First-principles data

We ran MACE-MPA-0 (machine-learned potential) on SnSi8C [R3m, #160] and found that its shear modulus (Hill average) is 30.71 GPa, its Young's modulus (Hill average) is 81.76 GPa, its elastic constant C11 is 124.3 GPa, its elastic constant C12 is 54.36 GPa, its elastic constant C13 is 54.80 GPa and its elastic constant C33 is 151.6 GPa. When CrV2MoN4 [P-3m1, #164] (ordered P-3m1 structure with 18% unlike-atom pairs) is calculated with SevenNet-l3i5 (machine-learned potential), the volume is 9.2 Å³/atom. When Ta3Zn [Pm-3n, #223] (lattice fixed to that of Ta3Au) is calculated with DFT-LDA (remark: doubtful), the density of states within about 0.2 eV of the Fermi level is 1.319 states/eV per atom. We ran r2SCAN+D3(BJ) on C18H10Cl2N2O4 [P21/c] (remark: doubtful: two programs disagree under rVV10) and found that its lattice constant b is 3.742 Å. When Ti4PtGa [I422] is calculated with r²SCAN, the density is 7.579 g/cm³, the mean distance to the nearest neighbour is 2.648 Å, the lattice constant a is 6.254 Å, the lattice constant c is 5.112 Å and the mean distance from the Ti site to its 15 nearest neighbours is 3.055 Å. When Sn2Se3 [R-3m] is calculated with MS-B86bl, the density of states within about 0.2 eV of the Fermi level is 0.165 states/eV per atom. When CaMn2O5 [Pmmn, #59] is calculated with r²SCAN, the longest distance from O to its first shell of neighbours is 1.918 Å. When Li2BaSiO4 [I-42m, #121] (lattice fixed to that of Li2BaGeO4) is calculated with GGA-PBEsol, the elastic constant C13 is 45.94 GPa, the elastic constant C33 is 103.8 GPa, the elastic constant C44 is 26.42 GPa, the Poisson's ratio (Hill average) is 0.308, the longitudinal speed of sound in a polycrystal is 5.356 km/s and the transverse speed of sound in a polycrystal is 2.822 km/s. We ran MACE-MPA-0 (machine-learned potential) on Ru7Rh2Ni [P3m1, #156] (-1.5% isotropic strain within the (0001) plane) and found that its volume is 13.4 Å³/atom. We ran r²SCAN on SrMnIn3 [Pm-3m] and found that its volume is 27.2 Å³/atom. We ran PBEsol+DMFT on RuCu [Pm-3m, #221] and found that its calculated band gap is 0.00 eV. When Ti5Cu3Al2 [P3m1] is calculated with DFT-LDA (remark: doubtful: it includes the strain energy of another functional's geometry), the energy of formation is -0.01 eV/atom.